DFT results

AlBe9C5 [R-3m] was studied in DFT (r2SCAN), where its formation enthalpy equals -0.26 eV atom⁻¹.